First-principles data

SrCaAg in Cmcm / r2SCAN / shear modulus 11.9 GPa / Young's modulus 30.6 GPa / Poisson ratio 0.29 / density 3.82 g/cm³ / hydrostatic bulk modulus 24.2 GPa / universal anisotropy index 0.39
BaYIn2 in P4/mmm / r2SCAN / mean Bader charge (Ba) 1.11 e / mean Bader charge (Y) 1.47 e / mean Bader charge (In) -1.29 e